Simulation summary

Crystal, Symmetry, Case, Theory, Result, expt.
tetragonal Ag5Ti3Li2, P4/nmm, -, GGA-PBEsol, density 6.94 g/cm³; states at Fermi level 0.38 per eV per atom, -
orthorhombic VO2, Pca2_1, -, r²SCAN+U, density 4.69 g/cm³, VO2 (P21/c): density = 4.654 g/cm³
orthorhombic CoSc2C3, Amm2, -, r²SCAN, density 4.70 g/cm³; energy above competing phases 13 meV/atom; cohesive energy 6.40 eV/atom; states at Fermi level 0.23 per eV per atom, -
hexagonal Au2IrHo6, P-62m, -, r²SCAN, density 11.64 g/cm³; energy above competing phases 39 meV/atom; states at Fermi level 0.87 per eV per atom, -
monoclinic Co2AgCl6, C2/m, -, r²SCAN+U, density 3.47 g/cm³; energy above competing phases 23 meV/atom, -
orthorhombic LaNaGe2, Cmcm, -, GGA-PBE, density 4.78 g/cm³; energy above competing phases 120 meV/atom; cohesive energy 3.62 eV/atom; states at Fermi level 0.28 per eV per atom, -
tetragonal TcVBr6, P4_2/m, -, r²SCAN+U+rVV10, density 4.37 g/cm³; energy above competing phases -4 meV/atom, -
cubic ordered Cs0.5Rb0.5SnI3, Fm-3m, -, r²SCAN+rVV10, density 4.35 g/cm³; energy above competing phases 47 meV/atom; cohesive energy 2.73 eV/atom, -
hexagonal W2Zr, P6_3/mmc, spin-restricted, r²SCAN, density 13.70 g/cm³; cohesive energy 7.31 eV/atom; states at Fermi level 0.403 per eV per atom, "W2Zr (Cu2Mg type, Fd-3m): density = 14.31 g/cm³"
monoclinic AlLi7Si2, P2_1/m, -, GGA-PBE, density 1.48 g/cm³; energy above competing phases -7 meV/atom; cohesive energy 2.64 eV/atom; states at Fermi level 0.18 per eV per atom, -
tetragonal GaCo2Fe3, P4/mmm, -, r²SCAN, density 8.36 g/cm³; energy above competing phases 18 meV/atom; cohesive energy 4.57 eV/atom; states at Fermi level 0.31 per eV per atom, -
tetragonal Hf2ScO6, P4_2/mnm, -, GGA-PBE, density 7.12 g/cm³; energy above competing phases 151 meV/atom; cohesive energy 7.11 eV/atom; states at Fermi level 0.61 per eV per atom, -
orthorhombic Ca3Ge, Pnma, -, GGA-PBE, density 2.47 g/cm³; cohesive energy 2.78 eV/atom; states at Fermi level 0.40 per eV per atom, -
tetragonal AgNaCs2Cl6, I4/mmm, spin-restricted, r²SCAN+rVV10, density 3.55 g/cm³; cohesive energy 2.96 eV/atom, -
monoclinic TiClF3, C2/m, -, r²SCAN+rVV10, density 2.83 g/cm³; energy above competing phases 9 meV/atom; cohesive energy 4.99 eV/atom, -
orthorhombic K2AsF7, Cmcm, -, r²SCAN, density 2.75 g/cm³; energy above competing phases 89 meV/atom; cohesive energy 3.68 eV/atom, -
cubic Ba2BiTaO6, Fm-3m, -, r²SCAN+rVV10, density 8.01 g/cm³; energy above competing phases 22 meV/atom; cohesive energy 6.06 eV/atom, -
MgV2H6, I4/mmm, -, HSE, density 3.41 g/cm³, -
trigonal TiTe2O6, P3, -, r²SCAN+rVV10, density 5.37 g/cm³; energy above competing phases 55 meV/atom; cohesive energy 4.84 eV/atom, -
monoclinic BeNaF3, P2_1/c, -, r²SCAN+rVV10, density 2.84 g/cm³; energy above competing phases 11 meV/atom; cohesive energy 4.88 eV/atom, -
SrPtIn2, Cmcm, -, GGA-PBE, density 8.46 g/cm³; energy above competing phases -36 meV/atom; cohesive energy 3.62 eV/atom; states at Fermi level 0.46 per eV per atom, -
tetragonal YbLaSb, I4/mmm, -, r²SCAN+rVV10, density 7.77 g/cm³; energy above competing phases -35 meV/atom; cohesive energy 4.19 eV/atom; states at Fermi level 0.61 per eV per atom, -
Li2Cr2O7, P-31m, -, r²SCAN, density 2.55 g/cm³; cohesive energy 4.70 eV/atom, -
CoMn2O4, Cm, -, r²SCAN+rVV10, density 5.30 g/cm³; energy above competing phases 28 meV/atom; cohesive energy 5.19 eV/atom, -
orthorhombic CaKBr3, Pnma, -, r²SCAN+rVV10, density 3.27 g/cm³; energy above competing phases 9 meV/atom; cohesive energy 3.71 eV/atom, -
YIrGe, Pnma, -, r²SCAN, density 10.49 g/cm³; energy above competing phases -34 meV/atom; cohesive energy 6.06 eV/atom; states at Fermi level 0.32 per eV per atom, -
trigonal ThAc2O4Br2, P-3m1, -, r²SCAN+rVV10, density 7.56 g/cm³; energy above competing phases 145 meV/atom; cohesive energy 6.66 eV/atom, -
tetragonal Ga4CsAs3Se2, P-4m2, -, r²SCAN+rVV10, density 5.23 g/cm³; cohesive energy 3.45 eV/atom, -
Mn2TcO4, Imma, -, r²SCAN+U, density 5.37 g/cm³; energy above competing phases -27 meV/atom, -
cubic TaScPb2O6, Fm-3m, -, r²SCAN, density 9.10 g/cm³; cohesive energy 6.04 eV/atom, -
monoclinic TiPbSiO5, C2/c, -, r²SCAN, density 6.06 g/cm³; energy above competing phases 20 meV/atom; cohesive energy 6.01 eV/atom, -
monoclinic CuGd2O4, P2_1/c, -, r²SCAN, density 8.12 g/cm³; energy above competing phases 148 meV/atom; cohesive energy 6.06 eV/atom, -